DFT (PBEsol) predicts that Fe_i migration in θ-aluminum oxide (space group C2/m) (path: the lowest for long-range travel along one line, charge +1) (remark: the supercell may bias an open shell's anisotropy; not checked against measurements) has a slope of migration energy vs. tensile biaxial strain in the (001) plane of 12 meV/% and a strain coefficient of the migration energy under uniaxial tension along [100] of 1 meV/%.
DFT (PBEsol) predicts that Ru_i migration in wurtzite beryllium oxide (path: the lowest for long-range travel within one plane, charge +1) (remark: a rival form or path lies close; the supercell may bias an open shell's anisotropy; not checked against measurements) has a slope of migration energy vs. tensile biaxial strain in the (001) plane of -64 meV/%, a smallest signed change in migration barrier per unit tensile strain over all orientations, uniaxial stress along [100] of -104 meV/% and a max. dE_m/dε over orientations (uniaxial stress ∥ [100], tensile ε > 0) of 20 meV/%.
hybrid DFT (HSE06) gives Mn_i migration in rhombohedral LAO (space group R-3c) (path: the lowest for long-range travel, charge +2) (remark: rough, as the host's stress is far from linear; a rival form or path lies close; the supercell may bias an open shell's anisotropy; not checked against measurements) a slope of migration energy vs. tensile biaxial strain in the (001) plane of -158 meV/%, a smallest signed change in migration barrier per unit tensile strain over all orientations, uniaxial stress along [100] of -304 meV/% and a max. dE_m/dε over orientations (uniaxial stress ∥ [100], tensile ε > 0) of 145 meV/%.
hybrid DFT (HSE06) predicts that Co migration by the interstitial mechanism in hexagonal La2O3 (space group P-3m1) (path: the lowest for long-range travel within one plane, charge +1) (remark: the supercell may bias an open shell's anisotropy; not checked against measurements) has a slope of migration energy vs. tensile biaxial strain in the (001) plane of -69 meV/%, a smallest signed change in migration barrier per unit tensile strain over all orientations, uniaxial stress along [100] of -42 meV/% and a max. dE_m/dε over orientations (uniaxial stress ∥ [100], tensile ε > 0) of 43 meV/%.
hybrid DFT (HSE06) gives Mo_i migration in sinoite (disilicon dinitride oxide) (path: the lowest for long-range travel along one line, charge +2) (remark: a rival form or path lies close; the supercell may bias an open shell's anisotropy; not checked against measurements) a slope of migration energy vs. tensile biaxial strain in the (001) plane of -11 meV/% and a strain coefficient of the migration energy under uniaxial tension along [100] of -14 meV/%.
hybrid DFT (HSE06) gives Ta_i migration in hafnium silicate (HfSiO4) (space group I41/amd) (path: the lowest for long-range travel along one line, charge +2) (remark: a rival form or path lies close; the supercell may bias an open shell's anisotropy; not checked against measurements) a slope of migration energy vs. tensile biaxial strain in the (001) plane of -135 meV/%, a smallest signed change in migration barrier per unit tensile strain over all orientations, uniaxial stress along [100] of -65 meV/% and a max. dE_m/dε over orientations (uniaxial stress ∥ [100], tensile ε > 0) of -64 meV/%.